Calculated properties

[r2SCAN+U] lithium thallium molybdenum fluoride Li2Tl3MoF9 (P-3m1, no. 164): Li–F nearest-neighbor distance = 1.93 Å, Mo–F nearest-neighbor distance = 1.97 Å, Tl–F nearest-neighbor distance = 2.70 Å
[r2SCAN meta-GGA] scandium iridium oxide Sc6Ir2O (P2_1/c, no. 14): atomic volume = 18.6 Å³/atom
[r2SCAN meta-GGA] nickel ruthenium phosphide NiRu4P3 (P6_3mc, no. 186): 3d orbital population per Ni atom (occupied states) = 8.8, centroid of the occupied Ni 3d PDOS (EF = 0) = -2.28 eV, 4d orbital population per Ru atom (occupied states) = 7.4, centroid of the occupied Ru 4d PDOS (EF = 0) = -2.80 eV, 3p orbital population per P atom (occupied states) = 3.3, centroid of the occupied P 3p PDOS (EF = 0) = -5.65 eV
[r2SCAN meta-GGA] LuCu4Al8 (I4/mmm): worst-axis ρ0λ = 17.8 ×10⁻¹⁶ Ω m²
[r2SCAN+rVV10] C14H15ClN2OPd (P-1, no. 2): average Bader charge of N = -0.97 e, average Bader charge of H = 0.10 e, average Bader charge of Pd = 0.63 e, average Bader charge of C = 0.09 e, average Bader charge of O = -0.76 e, average Bader charge of Cl = -0.68 e
[r2SCAN meta-GGA] CuGeTeO6 (C2/c, no. 15): electron effective mass m* = 11.00 m_e
[r2SCAN+U] manganese tungsten molybdenum oxide MnWMoO6 (Pc, no. 7): average Bader charge of Mn = 1.62 e, average Bader charge of W = 3.20 e, average Bader charge of Mo = 2.42 e, average Bader charge of O = -1.21 e
[r2SCAN+rVV10] potassium platinum chloride K2PtCl4 (P4/mmm, no. 123): 11 component of the elastic stiffness tensor in Voigt notation = 37.2 GPa, 12 component of the elastic stiffness tensor in Voigt notation = 7.4 GPa, 13 component of the elastic stiffness tensor in Voigt notation = 10.1 GPa, 33 component of the elastic stiffness tensor in Voigt notation = 28.4 GPa, 44 component of the elastic stiffness tensor in Voigt notation = 10.0 GPa, 66 component of the elastic stiffness tensor in Voigt notation = 7.7 GPa
[r2SCAN meta-GGA] calcium nickel silicide Ca2Ni12Si7 (P-6, no. 174) (remark: metallic, and in good metals electrons carry most of the heat): Pugh ratio (K/G) = 3.43, longitudinal sound velocity = 6.06 km s⁻¹, shear-wave speed cs = 2.77 km s⁻¹, average acoustic velocity = 3.13 km s⁻¹, Debye characteristic temperature = 400 K, κL,min = 1.2 W m⁻¹ K⁻¹
[r2SCAN meta-GGA] intermetallic Ca2NiPdSn4 (Amm2, no. 38): ΔHf = -0.57 eV per atom
[r2SCAN+rVV10] C16H12CoN8 (P-1): hydrostatic pressure coefficient of the energy gap = -79.8 meV/GPa, theoretical ∂Eg/∂(ln V) = 1.00 eV, theoretical aV (lowest direct gap) = 0.99 eV, volume scaling exponent of the magnetic moment = -0.01, bulk modulus under hydrostatic loading = 12.5 GPa
[r2SCAN meta-GGA] rocksalt ScO: average Bader charge of Sc = 1.61 e, average Bader charge of O = -1.61 e